PBE+D3 gives β-silicon nitride (P63/m, no. 176) (under a pressure of 4 GPa, starting symmetry P63/m) an enthalpy relative to the I-43d structure of -53.25 meV/atom.